Computed values

## Hf5C2 in Cm
DFT (r2SCAN) results
magnetization M: 0.0 μB/atom

## intermetallic SrNb in P-3m1
DFT (r2SCAN) results
remark: the magnetic order is undecided
magnetization M: 0.0 μB/atom

## zinc manganese selenide (ZnMnSe2) in I-42d
DFT (r2SCAN) results
magnetization M: 0.0 μB/atom

## intermetallic CoPd2Pt in P-6m2
DFT (r2SCAN) results
magnetization M: 0.8 μB/atom

## ScTa3N6 in Pmn21
DFT (r2SCAN) results
magnetization M: 0.0 μB/atom

## Fe9Ga7 in Cmmm
DFT (r2SCAN) results
magnetization M: 0.0 μB/atom

## calcium zinc oxide (CaZn2O3) in R-3m
DFT (r2SCAN) results
magnetization M: 0.0 μB/atom

## TaVO3F4 in Cc
DFT (r2SCAN) results
magnetization M: 0.0 μB/atom

## Lu2ZrO5 in Cmcm
DFT (r2SCAN) results
magnetization M: 0.0 μB/atom

## indium molybdenum oxide (In2MoO5) in Cmcm
r2SCAN+U results
magnetization M: 0.0 μB/atom

## KBiRe2O6 in Pmn21
r2SCAN+rVV10 results
magnetization M: 0.0 μB/atom

## SrCa3Ni2Ir2O12 in Pnn2
DFT (r2SCAN) results
magnetization M: 0.0 μB/atom

## ScSn2SbS6 in P-1
HSE06+D3 results
magnetization M: 0.0 μB/atom

## intermetallic Mg4Mn3Ga3 in Pmna
DFT (r2SCAN) results
magnetization M: 0.0 μB/atom

## intermetallic NbCo2 in I4/mmm
r2SCAN+D3 results
magnetization M: 0.0 μB/atom

## LaHfSbO6 in P312
r2SCAN+rVV10 results
magnetization M: 0.0 μB/atom